DFT (PBEsol) run on monoclinic Ca5LaN4 in C2/m, no. 12, (010) face, 3.6 Å film finished: surface energy = 0.81 J/m2
r2SCAN meta-GGA run on tetragonal CuPd2 in I4/mmm, no. 139, (101) face, 13.2 Å film finished: surface energy = 1.79 J/m2